| Crystal | Space group | Theory | Remark | top zone-centre optical mode [cm^-1] |
|---|---|---|---|---|
| L12 MnPt3 | Pm-3m | GGA-PBEsol | without LO-TO splitting | 210 |
| LaNaOS | P4/nmm | GGA-PBE | without LO-TO splitting | 464 |
| CoPt | Pm-3m | MEAM (force field) | without LO-TO splitting | 302 |
| Ta2ZnSn | Pmmm | GGA-PBE | without LO-TO splitting | 193 |